Simulation summary

Formula & Functional & Valence offset (film less substrate) [eV] & Conduction offset (film less substrate) [eV] \\
\hline
CdSiAs2(110) (I-42d)/ZnCN2(100) (I-42d) heterojunction & r2SCAN+rVV10 with HSE06 band edges & 2.00 & -1.46 \\